| Crystal | Symmetry | Case | Theory | Remark | Result |
|---|---|---|---|---|---|
| theta-CuAl₂ | - | point defect Ta_Cu | RPBE | not checked against measurements | lowest eigenvalue of the elastic dipole tensor (positive for lattice expansion) 8.1 eV; intermediate eigenvalue of the elastic dipole tensor (positive for lattice expansion) 8.1 eV; largest principal value of the elastic dipole tensor (positive for lattice expansion) 9.2 eV |
| clean GaAs (110) facet | - | reaction Al(CH3)3(g) → Al(CH3)2* + CH3* (dissociative adsorption; Al(CH3)2 goes to the As atom and CH3 to the Ga atom) at two bonded surface atoms (bare Ga and bare As), surface supercell of 1.35 nm² | transition-state theory on RPBE//r2SCAN+rVV10 | r2SCAN+rVV10 missed its lab check on barriers | log10 of the reaction rate per free site in s⁻¹ from the gas at 1 Torr and 400 °C -2.0; log10 of the reaction rate per free site in s⁻¹ from the gas at 1 Torr and 550 °C -1.7; log10 of the reaction rate per free site in s⁻¹ from the gas at 1 Torr and 700 °C -1.4 |
| cyclo[CH(SiCl)CHCHCHCH] adsorbed on the Si-terminated (011) surface of MnP-type RhSi (b < a < c) | - | - | rev-vdW-DF2 | this method missed its lab check | energy of formation from HCl(g), SiH₄(g), CH₄(g) and H₂(g) 2.91 eV |
| wurtzite AlN doped with 25% Gd on the cation sites | - | σ = 0, single SQS configuration, Al₃₆Gd₁₂N₄₈ | hybrid DFT (HSE06) | the same calculation in r2SCAN+rVV10 missed its lab check | high-frequency dielectric constant perpendicular to the c axis 4.92; electronic contribution-only relative permittivity ε_∞,33, 3 ∥ c 5.01 |
| β-Si₃N₄(0001) with NH₂ and NH coverages of 6.0 and 6.0 nm⁻² | - | etch step (*N)2(*NH)Si(SH) + HF(g) + H2O(g) → (*N)2(*NH)SiF + H2O(g) + H2S(g) (HF replacing SH, with H2O as the proton's relay), in-plane cell area of 1.50 nm² | r2SCAN+rVV10 | not checked against measurements; a lower adsorbed state, with the proton already passed, may exist | co-adsorption energy of the two reactant molecules (negative if bound) -1.17 eV |
| AlB2-type TaB2 | P6/mmm | r2SCAN structure | LAK + Boltzmann transport with a constant mean free path | not checked against measurements | orbital magnetoresistance with the field perpendicular to the current (three-axis average, field × mean free path = 100 T nm) 1.2 %; orbital magnetoresistance with the field perpendicular to the current (three-axis average, field × mean free path = 1000 T nm) 25 %; longitudinal orbital magnetoresistance Δρ/ρ at Bℓ = 100 T nm, averaged over three axes 0.50 %; longitudinal orbital magnetoresistance Δρ/ρ at Bℓ = 1000 T nm, averaged over three axes 13 % |
| thermal ALD of rhodium films on Rh(111) from RhH(CO)₄, with N₂O as the second reactant | - | doses: 10 Pa for 2 s then 100 Pa for 10 s, with 5 s purges | a mean-field microkinetic model on r2SCAN+rVV10//rev-vdW-DF2 (worse than guessing on published processes) | this model missed its lab check; the model has no sink for the precursor's carbon, so any that stays limits growth; the slab's lower magnetic state isn't used; self-limited growth | net growth per cycle of rhodium at a deposition temperature of 100 °C 3.1 atoms/nm² |
| isolated K⁰–Bi⁰ atom pair | - | ΔE = E_pair − ΣE_atom, lowest electronic state identified | scalar-relativistic ωB97M-V | not checked against measurements; lacks spin-orbit coupling, which matters here | V(r = 1.1 Å) 136.9 eV; V(r = 1.2 Å) 94.54 eV; V(r = 1.3 Å) 65.59 eV; V(r = 1.4 Å) 45.55 eV; V(r = 1.5 Å) 31.66 eV; V(r = 1.6 Å) 22.05 eV |
| non-crystalline In–Ga–Zn oxide with [In]:[Ga]:[Zn] = 1:1:2 | - | Zn atom (bonded to 5 O; 3.46 Å from the defect) at interstitial H (charge +1; as a hydroxyl; nearest metals Zn at 2.5 Å, Zn at 2.6 Å, Zn at 2.6 Å, Zn at 2.9 Å and Zn at 3.0 Å) | DFT (r2SCAN) | not checked against measurements; a learned potential made the glass; includes a lasting rearrangement of the glass; without the cell's charged background, about 0.2 eV higher per unit of positive charge; with the core hole its sign may differ | Zn 1s XPS binding energy shift (initial-state approximation) referenced to the mean of all Zn sites in the defect-free film 0.09 eV; defect-induced initial-state shift in the Zn 1s binding energy of the same atom 0.11 eV |
| WRh₃ | P6₃/mmc | structure optimized with r2SCAN | LAK | - | G/A (ballistic) across (0001) 0.772 ×10¹⁵ S/m²; G/A (ballistic) across (101̄0) 0.609 ×10¹⁵ S/m²; G/A (ballistic) across (112̄0) 0.599 ×10¹⁵ S/m²; G/A (ballistic) across (101̄1) 0.768 ×10¹⁵ S/m² |
| antipolar orthorhombic (Pbca) HfO2 with Zr on 50% of the cation sites, with the dopants filling adjacent cation planes in turn, normal to the polar phase's c axis | - | relaxed lattice, Hf₁₆Zr₁₆O₆₄ simulation cell | DFT (r2SCAN) | - | min(a_pc, b_pc, c_pc) 5.025 angstrom; middle pseudocubic lattice parameter 5.080 angstrom; largest of the three pseudocubic cell lengths 5.249 angstrom |
| the aqueous cleavage of the Sn-O bond of Sn(OH)3-OZn(OH)(H2O)2 (a cluster model of an oxide of In, Ga, Zn or Sn, such as IGZO or ITO) by OH⁻ | - | 3 further explicit waters, etchant at 1 mol/L, hydrolysis | PBE0-D3(BJ)/SMD//B3LYP-D4 | this method missed its lab check; includes the metal's uptake of water; the metal may hold too few waters; forms with a further bridge, which can be much lower, were left out | G_rel of the reactant complex (RC) at 25 °C, with the infinitely separated reactants set to zero -117.1 kJ/mol; ΔG_TS relative to the free reactants for Sn–O bond scission at 25 °C -66.8 kJ/mol; product-complex free energy at 25 °C, referenced to the free reactants -102.4 kJ/mol |